optB88-vdW//r²SCAN+rVV10 gives the reaction O-H* + MoO2Cl2 → O-MoO2Cl* + HCl at a full inhibitor layer of trichloro(propyl)silane (bound by Si(nPr)Cl3 + H* → SiC3H7Cl2* + HCl; 2.7 per nm²), less one molecule per cell, on amorphous Al2O3 with 7.2 OH per nm² (1.11 nm² cell) (remark: not checked against measurements; a higher saddle may lie on the way; one patch of a glass that a learned potential made; the slab has a lower form) an apparent barrier (transition state vs. separated reactants) of -0.39 eV and an ETS − EIS, with the adsorbed state as initial state (IS) of 0.73 eV.
RPBE gives CH2 adsorbed on TiN(111), with a full layer of NH in the places of the next N (coverage 1.08 per nm², intact) (remark: not checked against measurements; an idealized termination; at best metastable, as a reacted form is lower in r2SCAN+rVV10) an adsorbate binding energy Eb (more negative = stronger binding) of -2.04 eV.
transition-state theory on optB88-vdW//r²SCAN+rVV10 predicts that the reaction O-H* + HfCp(NMe2)3 → O-Hf(C5H5)(NMe2)2* + HNMe2 (HfCp(NMe2)3 = (cyclopentadienyl)tris(dimethylamido)hafnium) on amorphous HfO₂ with 6.7×10¹⁴ OH/cm² (cell footprint 1.19 nm², gas pressure set to 10 Pa) (remark: r2SCAN+rVV10 missed its lab check on sticking probabilities; a lower path may exist; includes a rearrangement of the surface; one patch of a glass that a learned potential made) has a log₁₀ of the net reaction rate per surface site (s⁻¹) at 150 °C, side reactions ignored of 4.1, a log₁₀ of the net reaction rate per surface site (s⁻¹) at 250 °C, side reactions ignored of 4.1, a log₁₀ of the net reaction rate per surface site (s⁻¹) at 350 °C, side reactions ignored of 4.0 and a log₁₀ of the net reaction rate per surface site (s⁻¹) at 450 °C, side reactions ignored of 3.9.
r²SCAN-D4/SMD//B3LYP-D4 with 12 explicit outer waters gives the dissociation of aqueous [WO₂(C₂H₄NO₂)(OH)(H₂O)] into H⁺ and [WO₂(C₂H₄NO₂)(OH)₂]⁻ (ligand, in any protonation state: glycinate) (remark: the same calculation in ωB97M-V/SMD missed its lab check; the method's mean absolute error on like measurements is 2.6 log units) a negative base-10 logarithm of the acid dissociation constant at 25 °C of 1.0.